Computed values

reaction Mo((CH3)3CN)2(N(CH3)2)2(g) + 2 SiH4(g) → MoSi2(s) + (CH3)3CNH2(g) + CH3C(CH2)CH3(g) + 2 CH3NCH2(g) + 9/2 H2(g) + 1/2 N2(g) / ωB97M-V with measured sublimation enthalpies and rev-vdW-DF2's formation energy of the solid (remark: this method missed its lab check) / ΔH_298K for the reaction -1.28 eV